crystal, space group, theory, result
rhombohedral Sb, R-3m, PBE, lowest Γ-point phonon frequency excluding acoustic modes (imaginary reported as negative) 106.4 1/cm
Al2NP, R3m, PBEsol, elastic tensor component C44 48.50 GPa; ν (Hill average) 0.294; calculated Vickers hardness (empirical relation) 8.129 GPa; isotropic aggregate V_P 8.198 km s⁻¹; transverse elastic wave velocity in the polycrystal 4.427 km s⁻¹; Debye characteristic temperature from elastic data 597.1 K